DFT results

Calculations on orthorhombic YPd in Cmcm with r²SCAN yield a volume of 22.3 Å³ per atom.

With r²SCAN, we obtain for hexagonal CrGe2 in P6_222 a volume of 13.6 Å³ per atom.

Calculations on cubic Hf3TiN in Pm-3m with SevenNet-0 (machine-learned potential) yield a volume of 18.1 Å³ per atom.

With PBEsol, we obtain for AgNiTe2 in R-3m a volume of 20.7 Å³ per atom.

With r²SCAN, we obtain for monoclinic TaNb3P2N2 in Cm a volume of 13.5 Å³ per atom.

With HISS, we obtain for orthorhombic W3MoRu2 in Cmmm a volume of 14.9 Å³ per atom.

With PET-MAD-S 1.6 (machine-learned potential), we obtain for Sc2PtCuAl4 in Amm2 a volume of 16.8 Å³ per atom.

With PBEsol, we obtain for GaSbO4 in P21/c a volume of 10.9 Å³ per atom.